DFT results

[PBEsol] tetragonal CuGaAl in P4/nmm (remark: without LO-TO splitting): highest phonon wavenumber at q = 0 (without LO–TO splitting) = 311 cm^-1
[PBEsol] tetragonal ScIn2AlN4 in I-4 (remark: without LO-TO splitting): highest phonon wavenumber at q = 0 (without LO–TO splitting) = 649 cm^-1
[MACE-MPA-0 (machine-learned potential)] rhombohedral CsCrSe2 in R-3m (remark: without LO-TO splitting): highest phonon wavenumber at q = 0 (without LO–TO splitting) = 230 cm^-1
[PBEsol] cubic Na3NbSe4 in I-43m (remark: without LO-TO splitting): highest phonon wavenumber at q = 0 (without LO–TO splitting) = 295 cm^-1
[PBEsol] Cr4Ru in I4/m (remark: without LO-TO splitting): highest phonon wavenumber at q = 0 (without LO–TO splitting) = 309 cm^-1
[PBEsol] tetragonal La2AsSe in P4/mmm (remark: without LO-TO splitting): highest phonon wavenumber at q = 0 (without LO–TO splitting) = 180 cm^-1
[PBEsol] tetragonal Sc4TiN4 in I4/m (remark: without LO-TO splitting): highest phonon wavenumber at q = 0 (without LO–TO splitting) = 601 cm^-1
[SevenNet-0 (machine-learned potential)] cubic ScNbRuRh in F-43m (remark: without LO-TO splitting): highest phonon wavenumber at q = 0 (without LO–TO splitting) = 155 cm^-1
[PBEsol] trigonal Zr2Pd3NiAl2 in P3m1 (remark: without LO-TO splitting): highest phonon wavenumber at q = 0 (without LO–TO splitting) = 332 cm^-1
[PBEsol] tetragonal Sr2NiH5 in I4mm (remark: without LO-TO splitting): highest phonon wavenumber at q = 0 (without LO–TO splitting) = 1494 cm^-1
[MACE-MPA-0 (machine-learned potential)] Al2VO5 in Cmcm (remark: without LO-TO splitting): highest phonon wavenumber at q = 0 (without LO–TO splitting) = 794 cm^-1
[rVV10] trigonal HfP2O6F2 in P-3m1 (remark: without LO-TO splitting): highest phonon wavenumber at q = 0 (without LO–TO splitting) = 1108 cm^-1